Si surface vacancy on FeB-structured HfSi(100) with Si termination, unreconstructed surface, lowest-energy termination by PBEsol (remark: not checked against measurements; its lowest form is 2 × Si vacancy plus Si adatom; this ideal face wouldn't be stable in equilibrium) → effective formation energy, measured from the perfectly stoichiometric bulk crystal at 300 °C 0.12 eV
an isolated pair of neutral Be and V atoms, lowest electronic state found, spin-unrestricted by scalar-relativistic PBE0 (remark: unlike r2SCAN's) → Nα − Nβ at R = 1.3 Å 1